Computed values

We ran rev-vdW-DF2 on Bi2TeSeS (space group C2/m) and found that its energy of mixing from Bi2Te2S and Bi2Se2S in the C2/m structure is 2.567 meV/atom.